Relaxed structures from a DFT study of the aqueous cleavage of the Si-C bond of Si(OH)3-CH3 (a cluster model of a low-k organosilicate) by HF; 6 further explicit waters

They can include metastable forms and fragments. Learned potentials proposed many of the starting structures.

The reactants' complex (1 C, 1 F, 19 H, 9 O and 1 Si atoms, singlet), relaxed in B3LYP-D4 in a continuum of water:
31
pbc="F F F"
O 0.006 -1.39 -1.817
Si -0.963 -0.068 -1.758
O -2.415 -0.372 -1.044
O -0.23 1.116 -0.857
C -1.29 0.477 -3.49
F 0.861 -2.537 0.366
O 2.357 0.939 -0.098
O 1.202 0.947 2.408
O -2.337 -0.374 1.719
O 0.039 -1.348 2.283
O -1.192 2.054 1.493
O 3.269 -1.595 -0.147
H 0.303 -1.831 -0.977
H -2.454 -0.445 -0.063
H 0.742 1.049 -0.667
H -1.84 -0.297 -4.049
H -1.892 1.4 -3.5
H -0.346 0.677 -4.021
H -0.915 -1.075 2.103
H 2.771 0.038 -0.189
H 3.015 1.578 -0.411
H 0.407 1.502 2.242
H 1.712 1.01 1.565
H -2.107 0.587 1.788
H -3.108 -0.523 2.288
H 0.402 -1.883 1.427
H 0.556 -0.462 2.354
H -1.579 2.942 1.463
H -0.908 1.837 0.568
H 3.537 -1.925 -1.018
H 2.396 -2.027 0.038

The products' complex (1 C, 1 F, 19 H, 9 O and 1 Si atoms, singlet), relaxed in B3LYP-D4 in a continuum of water:
31
pbc="F F F"
O -0.104 -0.827 1.175
Si -1.06 -1.722 0.235
O -0.259 -2.782 -0.684
O -2.042 -0.724 -0.621
C -3.041 0.788 2.5
F -1.994 -2.638 1.173
O 1.978 -1.813 -1.702
O 1.49 0.826 -2.42
O 2.665 -1.195 0.939
O 2.808 1.44 -0.016
O -0.982 1.665 -1.552
O 0.228 1.737 0.95
H -0.035 0.186 1.105
H 0.575 -2.451 -1.14
H -1.597 2.245 -2.025
H -3.685 1.416 3.133
H -2.679 1.375 1.644
H -3.615 -0.075 2.133
H 1.712 1.151 -3.306
H -2.644 -1.114 -1.275
H 1.793 -0.902 -2.03
H 0.581 1.159 -2.226
H 1.717 -1.176 1.198
H 3.131 -1.673 1.642
H 2.417 -1.67 -0.835
H 2.916 0.541 0.362
H 2.469 1.277 -0.923
H 1.179 1.74 0.68
H -1.488 0.857 -1.314
H -0.252 1.926 0.114
H -2.182 0.433 3.085

The reactants' complex (1 C, 1 F, 19 H, 9 O and 1 Si atoms, singlet), relaxed in B3LYP-D4 in a continuum of water:
31
pbc="F F F"
O -2.037 1.335 1.209
Si -0.82 1.401 0.118
O 0.386 2.2 0.889
O -0.299 -0.154 -0.245
C -1.31 2.151 -1.493
F 1.553 -0.549 -1.771
O 2.845 1.246 0.084
O 0.626 -1.727 1.572
O -2.506 -1.644 -1.248
O -4.157 -0.079 0.307
O 2.631 -0.099 2.52
O 1.968 -3.06 -0.468
H -2.868 0.872 0.919
H 1.306 1.989 0.606
H 0.003 -0.757 0.529
H -1.63 3.196 -1.354
H -2.146 1.59 -1.943
H -0.467 2.139 -2.202
H 0.746 -0.374 -1.184
H 2.666 0.651 -0.668
H 3.603 1.791 -0.182
H 1.327 -1.174 1.999
H 1.123 -2.313 0.954
H -2.448 -2.565 -0.95
H -1.669 -1.227 -0.952
H -4.739 0.433 -0.276
H -3.669 -0.696 -0.293
H 2.783 0.414 1.694
H 2.303 0.552 3.159
H 2.897 -3.274 -0.292
H 1.997 -2.268 -1.038

An intermediate (1 C, 1 F, 19 H, 9 O and 1 Si atoms, singlet), relaxed in B3LYP-D4 in a continuum of water:
31
pbc="F F F"
O -2.143 2.291 -0.098
Si -0.833 1.393 -0.026
O 0.431 2.144 -0.586
O -0.846 -0.022 0.6
C -1.402 0.096 -2.855
F 2.64 1.218 -0.769
O 3.544 0.873 1.677
O 0.873 -1.864 0.478
O -3.212 -1.055 1.491
O -4.367 1.282 0.733
O 2.423 -1.437 2.471
O 2.244 -1.212 -1.584
H -3.04 1.913 0.214
H 1.407 1.723 -0.658
H 0.164 -1.11 0.531
H -1.338 1.192 -2.928
H -2.222 -0.193 -2.181
H -1.605 -0.311 -3.856
H -0.45 -0.316 -2.489
H 4.512 0.883 1.644
H 3.247 1.019 0.74
H 1.499 -1.737 1.286
H 1.436 -1.669 -0.361
H -3.161 -1.182 2.451
H -2.312 -0.744 1.222
H -4.986 1.117 0.005
H -4.079 0.383 1.046
H 2.908 -0.604 2.212
H 3.106 -2.118 2.575
H 2.473 -0.274 -1.33
H 3.089 -1.681 -1.655

An intermediate (1 C, 1 F, 19 H, 9 O and 1 Si atoms, singlet), relaxed in B3LYP-D4 in a continuum of water:
31
pbc="F F F"
O -2.063 0.47 1.882
Si -0.672 0.512 1.12
O 0.522 0.848 2.103
O -0.527 0.35 -0.412
C -0.687 -2.607 1.517
F 2.926 -1.781 0.319
O 2.931 0.853 1.29
O 1.74 -0.703 -1.472
O 2.821 1.822 -1.291
O -4.143 -0.205 0.533
O 0.279 2.57 -1.871
O -2.74 -0.524 -1.767
H -2.914 0.204 1.375
H 1.502 0.876 1.767
H 0.867 -0.393 -1.113
H -1.325 -2.332 0.665
H -1.256 -2.527 2.453
H -0.335 -3.639 1.38
H 0.203 -1.958 1.566
H 3.09 -0.094 1.097
H 2.958 1.286 0.402
H 2.395 -1.353 -0.463
H 2.248 0.136 -1.578
H 3.513 2.276 -1.794
H 1.962 2.259 -1.526
H -3.756 -0.371 -0.367
H -4.492 -1.061 0.828
H -0.093 3.357 -1.445
H -0.094 1.807 -1.37
H -2.958 0.113 -2.464
H -1.899 -0.191 -1.365

An intermediate (1 C, 1 F, 19 H, 9 O and 1 Si atoms, singlet), relaxed in B3LYP-D4 in a continuum of water:
31
pbc="F F F"
O 0.893 -0.129 -0.74
Si -0.426 -0.606 -1.923
O -1.514 -0.078 -0.736
O 0.121 -2.212 -1.838
C 0.234 0.538 -3.249
F -1.787 -1.129 -2.899
O -0.159 -3.341 0.661
O -1.571 1.859 1.131
O -0.33 0.484 3.08
O 2.065 2.063 2.671
O 0.95 -1.141 1.501
O 0.973 2.524 0.115
H 1.778 -0.265 -1.11
H -2.433 -0.249 -0.989
H -2.463 2.234 1.166
H -0.173 0.316 -4.246
H 1.334 0.504 -3.302
H -0.039 1.576 -2.994
H -0.371 -2.795 -2.436
H -0.048 -3.048 -0.278
H 0.391 -4.134 0.753
H -1.59 1.163 0.422
H 1.329 1.528 3.024
H -0.904 0.137 3.78
H -0.909 1.011 2.469
H 1.769 2.266 1.754
H 0.925 -0.661 0.52
H 0.405 -0.585 2.148
H 0.501 -2.034 1.345
H 0.989 1.612 -0.259
H 0.06 2.59 0.461

An intermediate (1 C, 1 F, 19 H, 9 O and 1 Si atoms, singlet), relaxed in B3LYP-D4 in a continuum of water:
31
pbc="F F F"
O -0.986 -0.04 1.077
Si -1.819 0.589 -0.585
O -0.839 -0.531 -1.372
O -1.178 2.099 -0.207
C -3.461 0.035 0.097
F -2.407 1.217 -2.057
O 1.862 -2.304 1.299
O 1.816 -1.266 -1.186
O 1.52 0.472 1.734
O 0.907 2.974 -1.782
O -0.841 -2.655 1.514
O 2.717 1.323 -0.609
H -1.039 -1.026 1.25
H -0.978 -0.533 -2.332
H -0.821 2.214 0.685
H -3.389 -0.966 0.551
H -3.788 0.728 0.89
H -4.24 0.013 -0.679
H 1.995 0.834 0.948
H 2.56 -2.962 1.435
H 1.923 -2.022 0.345
H 2.256 -0.398 -1.055
H 0.859 -1.033 -1.23
H -0.03 0.207 1.28
H 1.805 -0.465 1.777
H 0.718 2.733 -2.702
H 0.105 2.701 -1.276
H 0.148 -2.674 1.513
H -1.103 -2.923 2.408
H 2.122 1.962 -1.082
H 3.609 1.699 -0.652
